First-principles data

Sr2Au6Sn intermetallic (Fm-3m, #225)
functional: HSE06
calculated band gap: 0.00 eV

InAl5P2As4 (P3m1, #156)
functional: DD-r2SCANH
calculated band gap: 1.61 eV

barium zinc oxide (Ba3ZnO4) (Amm2, #38)
functional: HSE06
calculated band gap: 2.83 eV

tantalum molybdenum nitride (Ta5Mo3N8) (Amm2, #38)
functional: rVV10
calculated band gap: 0.00 eV